Simulation summary

| crystal | symmetry | theory | result |
|---|---|---|---|
| SeICl | P1 | DD-RSH-CAM | calculated energy gap 2.35 eV |
| Au₂PdIn | I4/mmm | PBEsol | heat of formation -0.28 eV/atom |